DFT results

ordered In0.5Ga0.25Al0.25Sb0.25As0.5P0.25 [Cm]
functional: rMS-RPBEl
enthalpy of mixing ΔH_mix from the Cm end members In2GaAlAs3P and In2GaAlSb3P: 20.52 meV per atom